formula & symmetry & case & method & remark & enthalpy of formation [eV per atom] \\
\hline
LiBa$_{2}$AlS$_{4}$ & P2$_{1}$/m & - & r2SCAN+D4 & - & -2.05 \\
La$_{3}$PdSn$_{3}$Ge$_{2}$ & P$\bar{6}$2m & - & DFT-PBEsol & - & -0.81 \\
U$_{3}$ReO$_{12}$ & Im$\bar{3}$m & - & MACE-MPA-0 (machine-learned potential) & - & -2.86 \\
LiYCu$_{2}$P$_{2}$ & P$\bar{3}$m1 & - & BEEF-vdW & doubtful: it includes the strain energy of another functional's geometry & -0.80 \\
Hf$_{2}$Ni$_{2}$Zn$_{3}$ & C2/m & - & DFT (LDA) & doubtful: it includes the strain energy of another functional's geometry & -0.41 \\
Ir4PtAl5 & P4/mmm & - & PET-OMAD-S (machine-learned potential) & doubtful: it relaxed to a cell whose proportions differ from the given one's by over 8% & -0.92 \\
Ga$_{5}$NP$_{4}$ & Imm2 & - & DFT-r2SCAN & - & -0.44 \\
CaZnAsCl & R-3m & sheet, 1 layer & rVV10 & - & -1.35 \\